At the PET-OMat-S (machine-learned potential) level, NiZnSn2 [P-3m1] (-0.5% biaxial strain in the (11-20) plane) shows a V/N of 19.6 Å3/atom.